First-principles data

Task: estimate the r2SCAN on r2SCAN+rVV10 geometries result for the adsorbed product of the step Ge-H* + ZnEt2 → Ge-ZnEt* + C2H6 on 2×1-reconstructed Ge(100) slab with both atoms of every dimer singly H-terminated (adsorbed at a surface density of 0.78 × 10¹⁴ per cm²) (remark: the product may have lower forms).
Answer: ΔE_vac (adsorbate-covered minus adsorbate-free surface) -0.20 eV